Simulation summary

According to r²SCAN, an O atom (bonded to 2 In and 1 Ga; to 3 In and 1 Ga without the defect; 2.23 Å from the defect) at an O vacancy (charge +2; the missing O was bonded to 4 In; nearest metals In at 2.1 Å, In at 2.2 Å, In at 2.6 Å, In at 2.9 Å and In at 3.5 Å) in amorphous In-Ga-Zn oxide (In:Ga:Zn = 2:1:1) (remark: such values missed their lab check; a learned potential made the glass) has a quadrupole coupling C_Q of ¹⁷O of 5.34 MHz and a field-gradient asymmetry η of 0.28. At the r²SCAN level, H_i point defect near the interface of a-Al2O3 on a-InGaZn4O7 (distance to interface 2 = 1.5 Å, in a-Al2O3, CN(O) = 1 at q = +1, CN(Al) = 2 at q = -1) (remark: one site in one model; shallow levels aren't counted; its depth differs with its charge) shows a stable charge across the gap of amorphous InGaZn4O7 of 1 e.